First-principles data

orthorhombic yttrium lutetium oxide YLuO3 (space group Pnma) | r²SCAN (remark: doubtful: it includes the strain energy of another functional's geometry) | ΔHf: -3.8 eV per atom
rhombohedral YSc2Pd4In intermetallic (space group R-3m) | MS-PBEl (remark: doubtful: it includes the strain energy of another functional's geometry) | ΔHf: -0.9 eV per atom
HfZrVS6 (space group P312), sheet, 1 layer | rVV10 | ΔHf: -1.3 eV per atom
rhombohedral Ta4Nb3 intermetallic (space group R-3m) | HSE (remark: doubtful: it includes the strain energy of another functional's geometry) | ΔHf: 0.0 eV per atom
tetragonal LaAu2GaSn intermetallic (space group P4/nmm) | r²SCAN+SOC | ΔHf: -0.7 eV per atom
orthorhombic cobalt gallium germanide Co3Ga2Ge2 (space group Immm) | N12 (remark: doubtful: it includes the strain energy of another functional's geometry) | ΔHf: -0.4 eV per atom
tetragonal C1 Cr1 Fe2 Sn1 (space group P4/mmm) | AM05 (remark: doubtful: it includes the strain energy of another functional's geometry) | ΔHf: 0.0 eV per atom
cubic BaMg3 intermetallic (space group Fm-3m) | DFT-LDA (remark: doubtful: it includes the strain energy of another functional's geometry) | ΔHf: 0.0 eV per atom
cubic IrRhZnSn intermetallic (space group F-43m) | GGA-PBEsol | ΔHf: -0.3 eV per atom
trigonal silver rhodium bromide Ag2RhBr6 (space group P-31m), freestanding sheet, 1 monolayer | mBEEF (remark: doubtful: it includes the strain energy of another functional's geometry) | ΔHf: -0.5 eV per atom
La4PdAg3 (space group P4/mmm) | r²SCAN | ΔHf: -0.4 eV per atom
rhombohedral barium magnesium gold silicide Ba2MgAu6Si (space group R-3m) | SevenNet-0 (machine-learned potential) | ΔHf: -0.6 eV per atom
rhombohedral Mo2V3Co intermetallic (space group R-3m) | PET-OMat-S (machine-learned potential) | ΔHf: 0.0 eV per atom
tetragonal ZrTiPdIn intermetallic (space group P4mm) | r²SCAN+SOC | ΔHf: -0.4 eV per atom
YPd2ZnGa2 (space group P-3m1) | optPBE-vdW (remark: doubtful: it includes the strain energy of another functional's geometry) | ΔHf: -0.6 eV per atom
orthorhombic lanthanum aluminum oxide LaAlO3 (space group Imma) | GGA-PBEsol | ΔHf: -3.5 eV per atom [lab value: LaAlO3 (perovskite, R-3c): formation enthalpy -1801.6 kJ/mol (298 K)]
hexagonal scandium hafnium manganese telluride Sc3Hf3MnTe2 (space group P-62m) | GGA-PBEsol | ΔHf: -0.6 eV per atom
tetragonal Rh3Pd intermetallic (space group I4/mmm) | r²SCAN+rVV10 (remark: doubtful: it includes the strain energy of another functional's geometry) | ΔHf: 0.1 eV per atom
cubic palladium zinc boride Pd6Zn2B (space group Fm-3m) | HSE (remark: doubtful: it includes the strain energy of another functional's geometry) | ΔHf: -0.6 eV per atom
rhombohedral strontium nickel germanide Sr2NiGe (space group R3m) | HSE (remark: doubtful: it includes the strain energy of another functional's geometry) | ΔHf: -0.4 eV per atom
tetragonal Ti7NbMo2Ni2 intermetallic (space group I4mm) | r²SCAN+rVV10 | ΔHf: -0.1 eV per atom
Sc6SiSe5 (space group C2/m) | SevenNet-l3i5 (machine-learned potential) | ΔHf: -1.6 eV per atom
Rh6CuAl5 (space group Cmmm) | r²SCAN | ΔHf: -1.0 eV per atom
tetragonal Y2Rh2Au intermetallic (space group P4/mbm) | HSE (remark: doubtful: it includes the strain energy of another functional's geometry) | ΔHf: -0.9 eV per atom
Cs4BiSbO5 (space group Cm) | HSE | ΔHf: -1.4 eV per atom
tetragonal Au2 Br8 Cl4 Cu2 K1 Rb3 (space group P-4m2) | HSE | ΔHf: -1.1 eV per atom
monoclinic Bi2 Cl1 S1 Sc1 Se3 (space group Cm) | rMS-RPBEl (remark: doubtful: it includes the strain energy of another functional's geometry) | ΔHf: -0.8 eV per atom
monoclinic gold indium antimonide Au4InSb3 (space group Cm) | RPA@r²SCAN (remark: doubtful: it includes the strain energy of another functional's geometry) | ΔHf: 0.0 eV per atom
orthorhombic gallium bismuth oxide GaBiO4 (space group Cmmm) | PBEsol+D3(BJ) (remark: doubtful: it includes the strain energy of another functional's geometry) | ΔHf: -1.3 eV per atom
Pd5Cu7 (space group C2/m) | PET-OMAD-S (machine-learned potential) | ΔHf: -0.1 eV per atom
orthorhombic mercury sulfide HgS (space group Pmmn) | SCAN+rVV10 (remark: doubtful: it includes the strain energy of another functional's geometry) | ΔHf: -0.1 eV per atom [lab value: HgS (α (cinnabar), P3121): formation enthalpy -58.2 kJ/mol (298 K)]
monoclinic TaNbCr2Mo8 intermetallic (space group C2/m) | HSE | ΔHf: 0.2 eV per atom